Simulation summary

Compound, Space group, Theory, ΔEf [eV atom⁻¹]
MgMnSbF7, "P1, #1", r2SCAN+rVV10, -3.00
intermetallic LaAg2In, "Fm-3m, #225", DFT-PBE, -0.38